When Ba3CaO9Ru2 [P6_3/mmc, no. 194] is calculated with HSE06 (remark: not the ground state; doubtful: a missing or small moment may come from starting with too little spin, or none), the theoretical widest gap near the Fermi level is 1.602 eV, the theoretical gap between filled and empty levels is 1.602 eV and the largest spin moment on one atom is 1.168 μB.
When a neutral sulfur-on-silicon antisite in barium thiosilicate [P2_1/m, no. 11] (supercell size: 28 atoms, reference: pure elements) is calculated with MACE-MPA-0 (machine-learned potential), the formation energy is 4.32 eV.
When ordered Mg0.5Hg0.5S0.25Te0.75 [Cm, no. 8] is calculated with r2SCAN, the lattice constant a is 7.789 Å, the lattice constant b is 4.511 Å, the lattice constant c is 14.60 Å, the density is 5.596 g/cm³, the mean distance to the nearest neighbour is 2.689 Å and the mean distance from S to its 4 nearest neighbours is 2.625 Å.
We ran r2SCAN+D3(BJ)-ATM on sulfur on the nitrogen site (site 4 of 4) in N7Nb4Ta2V [P-6m2, no. 187] (with 14.3% sulfur) and found that its theoretical gap between filled and empty levels is 0.000 eV.
We ran HSE06 on CoGe2NiSc(100) [I-4m2, no. 119] (5.7 Å thick film) and found that its density of states within about 0.2 eV of the Fermi level is 0.310 states/eV per atom, its spin polarisation near the Fermi level is 8.50 % and its largest spin moment on one atom is 1.687 μB.
When a neutral rhenium-on-tungsten antisite in O9ReW2 [Cmmm, no. 65] (supercell size: 24 atoms, reference: pure elements) is calculated with PBEsol (remark: doubtful: two programs disagree under PBEsol), the formation energy is 2.45 eV.
When manganese aluminum germanide [I4mm, no. 107] is calculated with r2SCAN, the lattice constant a is 3.094 Å, the lattice constant c is 7.992 Å, the density is 6.708 g/cm³, the mean distance to the nearest neighbour is 2.515 Å and the mean distance from Ge to its 14 nearest neighbours is 2.730 Å. Experiment gives MnAlGe (tetragonal, P4/nmm) a density of 5.65 g/cm³.
We ran PET-MAD-S 1.6 (machine-learned potential) on GaSiTi2Zn2Zr2 [C222, no. 21] and found that its volume is 16.6 Å³ per atom.